DFT results

crystal & symmetry & case & theory & remark & Seebeck coefficient at 300 K (doping 1e+18 per cm³) [μV/K] & Seebeck coefficient at 300 K (doping 1e+19 per cm³) [μV/K] & Seebeck coefficient at 300 K (doping 1e+20 per cm³) [μV/K] & Seebeck coefficient at 300 K (doping 1e+21 per cm³) [μV/K] \\
\hline
Na2Si2O5 & P21/c & holes & r2SCAN+SOC & The holes are so heavy that they may hop rather than move in bands, which the calculation assumes & 794 & 596 & 397 & 196 \\